DFT results

r2SCAN+rVV10 gives BF3 adsorption on fluorinated bixbyite Y2O3(111), bridging F coverage 3.1 nm⁻² (associative (non-dissociative) adsorption at 0.52 nm⁻²) a deformation energy of the surface of 0.52 eV, a deformation energy of the adsorbate of 2.23 eV, an interaction energy of the deformed adsorbate and surface of -5.61 eV, a nonlocal dispersion term of the adsorption energy of -0.23 eV, a zero-point energy change on adsorption of 0.03 eV and a highest harmonic wavenumber of the adsorbate of 1102 cm-1.
r2SCAN+rVV10 predicts that SiMe3Cl adsorbed on bare Si(111), with adatoms and rest atoms (2×2) (associative (non-dissociative) adsorption at 0.65 nm⁻²) (remark: at best metastable, as a reacted form is lower in r2SCAN+rVV10) has a deformation energy of the surface of 0.00 eV, a deformation energy of the adsorbate of 0.01 eV, an interaction energy of the deformed adsorbate and surface of -0.47 eV and a nonlocal dispersion term of the adsorption energy of -0.28 eV.
r2SCAN+rVV10 predicts that Si2H6 adsorbed on hydroxylated bixbyite In2O3(111) with 3.4 × 10¹⁴ bridging OH per cm² (associative (non-dissociative) adsorption at 0.56 nm⁻²) (remark: at best metastable, as a reacted form is lower in r2SCAN+rVV10; a bond of the surface opens) has a deformation energy of the surface of 0.71 eV, a deformation energy of the adsorbate of 0.85 eV, an interaction energy of the deformed adsorbate and surface of -2.35 eV and a nonlocal dispersion term of the adsorption energy of -0.34 eV.
r2SCAN+rVV10 predicts that ruthenocene (RuCp2) on the adsorbate-free Ni(111) surface (associative (non-dissociative) adsorption at 1.20 nm⁻²) (remark: partly dissociated, with a bond stretched by over 18%; at best metastable, as a reacted form is lower in r2SCAN+rVV10) has a deformation energy of the surface of 0.23 eV, a deformation energy of the adsorbate of 6.10 eV, an interaction energy of the deformed adsorbate and surface of -7.55 eV and a nonlocal dispersion term of the adsorption energy of -1.07 eV.
r2SCAN+rVV10 predicts that NO on the clean wurtzite ZnO(10-10) surface (associative (non-dissociative) adsorption at 0.75 nm⁻²) has a deformation energy of the surface of 0.10 eV, a deformation energy of the adsorbate of 0.00 eV, an interaction energy of the deformed adsorbate and surface of -0.70 eV, a nonlocal dispersion term of the adsorption energy of -0.13 eV, a zero-point energy change on adsorption of 0.04 eV and a highest harmonic wavenumber of the adsorbate of 1874 cm-1.
r2SCAN+rVV10 gives NH2 on fluorinated α-Al2O3(1-102) with a terminal F coverage of 8.2 nm⁻² and a bridging F coverage of 8.2 nm⁻² (associative (non-dissociative) adsorption at 0.82 nm⁻²) (remark: the surface is metastable, as it has a lower form; a bond of the surface opens) a deformation energy of the surface of 0.88 eV, a deformation energy of the adsorbate of 0.04 eV, an interaction energy of the deformed adsorbate and surface of -3.00 eV, a nonlocal dispersion term of the adsorption energy of -0.10 eV, a zero-point energy change on adsorption of 0.17 eV and a highest harmonic wavenumber of the adsorbate of 3542 cm-1.
r2SCAN+rVV10 gives SiMeCl3 adsorbed on bare monoclinic HfO2(-111) (associative (non-dissociative) adsorption at 0.76 nm⁻²) (remark: at best metastable, as a reacted form is lower in r2SCAN+rVV10) a deformation energy of the surface of 1.04 eV, a deformation energy of the adsorbate of 2.26 eV, an interaction energy of the deformed adsorbate and surface of -4.86 eV and a nonlocal dispersion term of the adsorption energy of -0.52 eV.
r2SCAN+rVV10 gives SiH3(NMe2) adsorbed on α-quartz SiO2(0001) with 9.7 F per nm² (associative (non-dissociative) adsorption at 0.70 nm⁻²) a deformation energy of the surface of 0.01 eV, a deformation energy of the adsorbate of 0.01 eV, an interaction energy of the deformed adsorbate and surface of -0.36 eV and a nonlocal dispersion term of the adsorption energy of -0.23 eV.